rhombohedral Sc₂CoO in R-3m, no. 166, -3% [0001] uniaxial strain, lateral dimensions fixed
functional: DFT-LDA
D(E) averaged from about 0.2 eV below to about 0.2 eV above EF: 0.659 states/eV per atom
average Fermi velocity: 3.314 10⁵ m/s